Crystal, Symmetry, System, measured, Method, Remark, Result
ZnCdTe2 (zinc cadmium telluride), P-4m2, -, -, r²SCAN, -, frequency of the lowest Γ-point optical mode (negative values denote imaginary frequencies) 45.74 cm⁻¹
rock-salt AgF, Fm-3m, -2.4% uniaxial strain along [001], "unstrained AgF (NaCl structure, Fm-3m): zone-centre TO phonon = 5.1 THz, or 170 cm⁻¹", DFT-LDA, without LO-TO splitting, maximum zone-center phonon frequency (no LO-TO splitting) 259 cm⁻¹